First-principles data

ZnAu$_2$MgSr$_2$ (Ibam); r2SCAN; electronic DOS at the Fermi energy 0.61 per eV per atom
AuAs2Te (P2/m); r2SCAN; electronic DOS at the Fermi energy 0.40 per eV per atom